We ran r²SCAN on cubic intermetallic CuGa (space group P2_13, cubic) and found that its theoretical energy band gap is 0.00 eV.

When cubic intermetallic ZrCu2Hg (space group Fm-3m, cubic) is calculated with r2SCAN, for the best-conducting or the mean polarisation, the lowest plasmon energy ħω_p (highest-conductivity or averaged polarization) is 12.53 eV.

We ran isotropic Eliashberg theory in PBEsol on tetragonal intermetallic La5ThIn2 (space group P4/mmm, tetragonal) and found that its isotropic Migdal–Eliashberg critical temperature is 8.5 K.

We ran r2SCAN+rVV10 on KAuHg2H2 (space group Immm) and found that its density is 8.11 g/cm^3, its energy above the convex hull of competing phases is 51 meV per atom and its atomization energy per atom is 1.96 eV per atom.

We ran HSE06 with spin-orbit coupling on monoclinic intermetallic KNaAgBi (space group P2_1/c, monoclinic) and found that its E_inv (HSE06, negative for inverted bands) is -0.66 eV and its HSE06 topologically non-trivial gap is 0.00 eV.

We ran r²SCAN on orthorhombic Pb2SnF6 (lead tin fluoride) (space group Pcc2, orthorhombic) and found that its electronic part of the relative permittivity (εel) is 3.42.

When orthorhombic intermetallic Cs3AuPb4 (space group Pmmn, orthorhombic) is calculated with HSE06, the theoretical Eg (direct) is 1.18 eV.

When MgSiS4 (space group C2/m) is calculated with LDA, the 1/α at 30.4 nm (TDDFT) is 385.6 nm, the 1/α at 58.4 nm (TDDFT) is 22.5 nm, the reflectivity at 30.4 nm (TDDFT) is 0.16 %, the reflectivity at 58.4 nm (TDDFT) is 6.4 % and the attenuation length at λ = 30.4 nm normalized to its value at λ = 58.4 nm is 17.2.

We ran an independent-particle absorption spectrum (r2SCAN+rVV10, shifted to HSE06's gap) on monoclinic ordered K0.25Na1.75BeI4 (space group Pm, monoclinic) (gap: HSE06, wavelength: 589, thickness: 500) and found that its theoretical optical absorption edge minus bandgap is 0.06 eV, its real part of the complex refractive index at 589 nm is 1.90 and its birefringence value (Δn) at λ = 589 nm is 0.012.

Measurements on K2SiO3 (phase not stated) find a density of 2.27 g/cm³. When orthorhombic K2SiO3 (space group Cmcm, orthorhombic) is calculated with r²SCAN, the density is 2.59 g/cm^3, the energy above the convex hull of competing phases is 20 meV per atom and the atomization energy per atom is 5.00 eV per atom.

We ran the learned potential PET-MAD, at its own relaxed structure and not DFT's on cubic Zr6PdSb (zirconium palladium antimonide) (space group Pm-3, cubic) and found that its V (MLIP-relaxed) is 21.38 Å³ per atom, its formation energy (MLIP relaxation, no DFT) is -0.393 eV per atom and its ML-predicted energy above hull at the ML-relaxed geometry is 85 meV per atom.

When rhombohedral Th2CO (space group R-3m, rhombohedral) is calculated with r²SCAN, the heat of formation is -1.78 eV per atom.

We ran r²SCAN on cryolite-type Na3LuF6 (space group P2_1/c, monoclinic) and found that its net magnetization is 0.00 μB per atom.

When trigonal Na2HfCl6 (sodium hafnium chloride) (space group P-31m, trigonal) is calculated with r2SCAN+rVV10, the frequency of the highest optical mode at q = 0 neglecting LO–TO splitting is 321 cm⁻¹, the wavenumber of the most intense Raman band in the 120–400 cm⁻¹ region is 188 cm⁻¹, the Raman scattering efficiency of the strongest peak in the 120–400 cm⁻¹ range is 95.4 10⁻⁹ per cm and steradian, the combined scattering efficiency of all Raman peaks from 120 to 400 cm⁻¹ (longitudinal optical phonons omitted) is 251.7 10⁻⁹ per cm and steradian and the integrated intensity of the strongest Raman peak between 120 and 400 cm⁻¹ relative to the total above 50 cm⁻¹ (LO modes excluded) is 37 %.

When cubic intermetallic LiTiCoSn (space group F-43m, cubic) is calculated with r2SCAN+rVV10, the theoretical energy band gap is 1.16 eV.

When orthorhombic SbOI (space group Pnma, orthorhombic) is calculated with r2SCAN+D4, the theoretical energy band gap is 1.51 eV.

When Rb2Sn2O3 (space group Pmmn) is calculated with r2SCAN+rVV10, averaged at 300 K, the mean hole effective mass mh* is 0.29 m_e.

When monoclinic Lu(TeO3)F (space group P2_1/m, monoclinic) (window: 120 400) is calculated with r²SCAN, the wavenumber of the most intense Raman band in the 120–400 cm⁻¹ region is 140 cm⁻¹, the Raman scattering efficiency of the strongest peak in the 120–400 cm⁻¹ range is 39.5 10⁻⁹ per cm and steradian, the combined scattering efficiency of all Raman peaks from 120 to 400 cm⁻¹ (longitudinal optical phonons omitted) is 138.1 10⁻⁹ per cm and steradian, the integrated intensity of the strongest Raman peak between 120 and 400 cm⁻¹ relative to the total above 50 cm⁻¹ (LO modes excluded) is 6 % and the frequency of the highest optical mode at q = 0 neglecting LO–TO splitting is 825 cm⁻¹.

When trigonal ZrTi2S6 (zirconium titanium sulfide) (space group P-31m, trigonal) is calculated with r2SCAN+rVV10, the total (electronic + ionic) dielectric constant is 72.6.

When trigonal LiCaLaN2 (lithium calcium lanthanum nitride) (space group P3m1, trigonal) is calculated with GW (G0W0@r2SCAN), the theoretical energy band gap is 2.67 eV.

When Li2HgGeTe4 (space group I-4) is calculated with HSE06, the mean atomic volume is 31.6 Å³ per atom.

When Ba2BiTaO6 (space group R-3) (element: O) is calculated with r²SCAN, the average O 1s screening shift is 1.17 eV.

We ran HSE06 on orthorhombic Ga2SnO4 (gallium tin oxide) (space group Ama2, orthorhombic) and found that its theoretical Eg (direct) is 4.22 eV.

When tetragonal CuAlSi2As4 (space group I-42m, tetragonal) is calculated with HSE06, the heat of formation is -0.21 eV per atom.